the transition state in the aqueous cleavage of the Cd-Se bond of Cd(OH)(H2O)2-SeH (a cluster model of CdSe) by OH⁻, 3 further explicit waters, etchant at 1 mol/L, hydrolysis; at this point: Cd-Se breaks | ωB97M-V/SMD//B3LYP-D4 | IAO charge on the central Cd atom 1.53 e | IAO partial charge of the leaving selenium atom -0.89 e